Formula; Symmetry; System; Functional; Result
TaNi2Al; Fm-3m; +1% biaxial strain in the (001) plane; AM05; "average DOS within approximately ±0.2 eV of the Fermi level 0.580 states/eV per atom; mean magnitude of the group velocity on the Fermi surface 3.534 10⁵ m/s; strain energy 1.314 meV atom⁻¹; average in-plane stress (tensile positive) 1.671 GPa"
Rh2Ni4In2BC; No. 139; -; PBEsol; average DOS within approximately ±0.2 eV of the Fermi level 0.688 states/eV per atom
HfZrMoAu; No. 216; -; HSE06; "average DOS within approximately ±0.2 eV of the Fermi level 0.689 states/eV per atom; mean magnitude of the group velocity on the Fermi surface 4.644 10⁵ m/s; Hill shear modulus 58.99 GPa; Hill Young's modulus EH 157.9 GPa; C11 228.1 GPa; C12 130.1 GPa"
RuRh; I41/amd; -; r²SCAN+SOC; "average DOS within approximately ±0.2 eV of the Fermi level 1.184 states/eV per atom; mean magnitude of the group velocity on the Fermi surface 5.011 10⁵ m/s"
MgScV2N; No. 123; -; MS-PBEl; average DOS within approximately ±0.2 eV of the Fermi level 0.798 states/eV per atom
NaCl-type chromium monocarbide; -; biaxially strained by -0.8% in the (110) plane; HSE06; "average DOS within approximately ±0.2 eV of the Fermi level 0.168 states/eV per atom; electron spin polarization in an energy window around EF 64.62 %; max. atomic spin moment ms 2.289 μ_B; strain energy 1.396 meV atom⁻¹; average in-plane stress (tensile positive) -3.047 GPa"
hafnium monosilicide (HfSi); No. 225; -; vdW-DF3-opt2; "average DOS within approximately ±0.2 eV of the Fermi level 0.278 states/eV per atom; mean magnitude of the group velocity on the Fermi surface 4.404 10⁵ m/s"
Sc3LiIn3Si2; No. 189; -; r2SCAN; average DOS within approximately ±0.2 eV of the Fermi level 0.434 states/eV per atom
V2Al; No. 63; biaxially strained by +2% in the (010) plane; r²SCAN+D3(BJ)-ATM; "average DOS within approximately ±0.2 eV of the Fermi level 0.886 states/eV per atom; strain energy 6.375 meV atom⁻¹; average in-plane stress (tensile positive) 3.596 GPa"
V5Ge; No. 65; P = 5 GPa; r2SCAN; average DOS within approximately ±0.2 eV of the Fermi level 0.800 states/eV per atom
VCu3; No. 225; -; optPBE-vdW; "average DOS within approximately ±0.2 eV of the Fermi level 0.597 states/eV per atom; mean magnitude of the group velocity on the Fermi surface 2.630 10⁵ m/s"
Ni3Sn; No. 194; biaxially strained by +0.8% in the (10-10) plane; vdW-DF-cx; average DOS within approximately ±0.2 eV of the Fermi level 0.594 states/eV per atom
Ta4NbW; No. 12; -; MS0; average DOS within approximately ±0.2 eV of the Fermi level 1.097 states/eV per atom
BaSrCaFeSe6; F-43m; -; r²SCAN+rVV10; "average DOS within approximately ±0.2 eV of the Fermi level 0.538 states/eV per atom; electron spin polarization in an energy window around EF 6.08 %; max. atomic spin moment ms 3.067 μ_B"
MoRhAg; Imm2; -; r²SCAN-L; "average DOS within approximately ±0.2 eV of the Fermi level 0.739 states/eV per atom; mean magnitude of the group velocity on the Fermi surface 3.780 10⁵ m/s"
SrCaCu2; No. 225; -; optPBE-vdW; "average DOS within approximately ±0.2 eV of the Fermi level 0.802 states/eV per atom; mean magnitude of the group velocity on the Fermi surface 5.283 10⁵ m/s"
NbAu2; No. 139; -; optB88-vdW; "average DOS within approximately ±0.2 eV of the Fermi level 0.795 states/eV per atom; mean magnitude of the group velocity on the Fermi surface 3.259 10⁵ m/s"
AuInGe; No. 216; -; LAK; "average DOS within approximately ±0.2 eV of the Fermi level 0.296 states/eV per atom; mean magnitude of the group velocity on the Fermi surface 10.04 10⁵ m/s"
V6NiPt; No. 200; -; r2SCAN; average DOS within approximately ±0.2 eV of the Fermi level 1.298 states/eV per atom
TiIr; Cmmm; -0.75% biaxial strain in the (001) plane; GAM; "average DOS within approximately ±0.2 eV of the Fermi level 0.859 states/eV per atom; mean magnitude of the group velocity on the Fermi surface 3.629 10⁵ m/s; strain energy 3.441 meV atom⁻¹; average in-plane stress (tensile positive) -3.492 GPa"
LiAl3; No. 65; -; LDA; "average DOS within approximately ±0.2 eV of the Fermi level 0.384 states/eV per atom; mean magnitude of the group velocity on the Fermi surface 10.81 10⁵ m/s"
Tl4SbPBi2; No. 82; -; AM05; average DOS within approximately ±0.2 eV of the Fermi level 0.177 states/eV per atom
LaNiAl3; No. 119; lattice parameters set to LaNiGa3 values; rMS-RPBEl; average DOS within approximately ±0.2 eV of the Fermi level 0.537 states/eV per atom
BaMgZnGa2; I-4m2; -1% uniaxial strain along [110]; MS-B86bl; average DOS within approximately ±0.2 eV of the Fermi level 0.438 states/eV per atom